## Zn2SnO4 (P4122) doped with Mo on 3.12% of the Zn sites (7.7×10²⁰ cm⁻³), periodic array of neutral dopants, site beside 6 O, at the undoped r2SCAN lattice, site symmetry 2
DFT-r2SCAN results
remark: not checked against measurements
mean nearest-neighbor distance of Mo: 2.120 Å
shortest nearest-neighbor distance of Mo: 2.094 Å
longest nearest-neighbor distance of Mo: 2.147 Å
displacement of Mo from the lattice site: 0.07 Å
magnetic moment per dopant: 3.01 μB
mean nearest-neighbor distance of the replaced atom in the undoped host: 2.123 Å